DFT (r2SCAN) predicts that an O atom (bonded to 1 In, 2 Ga and 1 Zn; 2.92 Å from the defect) at an O vacancy (charge 0; the missing O was bonded to 2 In and 2 Ga; nearest metals In at 1.6 Å, Ga at 2.0 Å, Ga at 2.4 Å, In at 2.6 Å and Zn at 2.9 Å) in amorphous InGaZnO₄ (a-InGaZnO₄) (remark: not checked against measurements; a learned potential made the glass; with the core hole its sign may differ) has an initial-state O 1s core-level binding energy shift relative to the O average in the defect-free film of 0.08 eV and an initial-state oxygen 1s core-electron binding energy minus that of the same atom without the defect of 0.16 eV.